- Mg3Ni20B6 (Fm-3m): r²SCAN electron occupation of the 3d subshell per nickel atom 8.9, band center ε_3d − EF of occupied Ni states -1.94 eV, electron occupation of the 2p subshell per boron atom 2.9, band center ε_2p − EF of occupied B states -4.60 eV
- Ba5Au4 (P21/c): r²SCAN electron occupation of the 5p subshell per barium atom 6.0, band center ε_5p − EF of occupied Ba states -14.49 eV, electron occupation of the 5d subshell per gold atom 9.8, band center ε_5d − EF of occupied Au states -4.67 eV
- BaCaLa2Ni (P4/mmm): r²SCAN unscreened Drude ħω_p 2.53 eV, smallest principal Drude plasma energy ħω_p 2.20 eV, first (lowest) plasmon energy 9.46 eV, Q_LSP (−ε′/ε″) at 633 nm 0.34, opaque-surface solar absorptance α_sol 41 %, visible light transmission (VLT) through a 10 nm film 31 %
- CuNiRhF6 (P42nm): r2SCAN+U calculated density 5.30 g/cm³
- CaZrSe3 (Pnma): r²SCAN r²SCAN bandgap excluding SOC 0.51 eV
- Y3CoZn2 (Pnma): r²SCAN electron occupation of the 4d subshell per yttrium atom 2.4, band center ε_4d − EF of occupied Y states -1.63 eV, electron occupation of the 3d subshell per cobalt atom 7.8, band center ε_3d − EF of occupied Co states -1.94 eV, electron occupation of the 3d subshell per zinc atom 9.9, band center ε_3d − EF of occupied Zn states -7.18 eV
- MnSbPoO6 (Cc): HSE magnitude of the largest Mn magnetic moment within atomic spheres 3.33 μ_B
- YRh3Si7 (R-3c): r²SCAN Bader partial charge averaged over Y sites 1.79 e, Bader partial charge averaged over Rh sites -1.25 e, Bader partial charge averaged over Si sites 0.28 e
- Rb2KHfOF5 (I4mm): r²SCAN Vzz at the Rb nucleus 2.79 ×10²¹ V/m², Rb-site field-gradient asymmetry parameter 0.94, size of the Rb NMR quadrupolar coupling CQ 9.00 MHz, highest zero-field quadrupole resonance frequency of the Rb nuclei 5.12 MHz, Vzz at the K nucleus -1.13 ×10²¹ V/m², K-site field-gradient asymmetry parameter 0.00
- HfPdAg (Cmcm): r²SCAN real part of the dielectric constant at a wavelength of 633 nm 10, optical dielectric constant (imaginary part, 633 nm) 13
- Sr2CeS4 (Pbam): r2SCAN+rVV10 Bader partial charge averaged over Sr sites 1.54 e, Bader partial charge averaged over Ce sites 1.99 e, Bader partial charge averaged over S sites -1.27 e
- Mg2Al3MoS8 (R-3m): r²SCAN Bader partial charge averaged over Mg sites 1.68 e, Bader partial charge averaged over Al sites 2.36 e, Bader partial charge averaged over Mo sites 1.46 e, Bader partial charge averaged over S sites -1.49 e
- Ca2Pd4ZnSb3 (P-4m2): r²SCAN hyperbolic bandwidth 0.00 eV, average interband contribution to Im(ε) in the 800–2500 nm range 29
- MnNiRuSi (F-43m): r²SCAN net magnetic moment μ 1.2 μB/atom
- RhCuGa2 (Cmme): r²SCAN elastic constant C11 296 GPa, elastic constant C12 98.1 GPa, elastic constant C13 110 GPa, elastic constant C22 292 GPa, elastic constant C23 104 GPa, elastic constant C33 302 GPa
- La8AgAl2 (Immm): r²SCAN abs. cross section per particle volume (small sphere in water, 400–700 nm) 16 μm²/μm³, abs. cross section per particle volume (small sphere in water, 700–1350 nm) 3.7 μm²/μm³
- Cs3Na2TiP3 (Cmce): r2SCAN+rVV10 formation energy -0.7 eV/atom
- SrMnIrAs2 (I-4m2): HSE calculated energy gap 0.0 eV
- C10H8N2O4S (P-1): r2SCAN+rVV10 ratio of bulk to shear moduli (K/G) 2.48, vl 4.04 km s⁻¹, shear wave velocity 2.07 km s⁻¹, average acoustic velocity 2.31 km s⁻¹, ΘD 322 K, minimum lattice thermal conductivity 0.99 W m⁻¹ K⁻¹
- C18H8CuF4N2O4 (P-1): r2SCAN+rVV10 hull distance 303 meV atom⁻¹, cohesive energy per atom 5.42 eV/atom, calculated density 2.03 g/cm³
- chalcopyrite AgAlSe2: GW (G0W0@r2SCAN) calculated energy gap 2.6 eV; vs observed: band gap = 2.55 eV (chalcopyrite)
- SrAg2Ga3 (Cmcm): r²SCAN reflection dip wavelength λ_dip 700 nm, dip reflectivity R_dip 60 %
- La2Pt3CuSi4 (P-4m2): r²SCAN density of states at the Fermi level 0.40 per eV per atom
- CaN (C2/m): r²SCAN first-order pressure coefficient of the electronic gap -16.3 meV/GPa, calculated bandgap volume deformation potential αV 0.86 eV, calculated slope of the minimum direct gap vs. ln(V/V0) 0.86 eV, normalized volume derivative of the magnetic moment, (V/M)(dM/dV) 0.28, bulk modulus B 52.7 GPa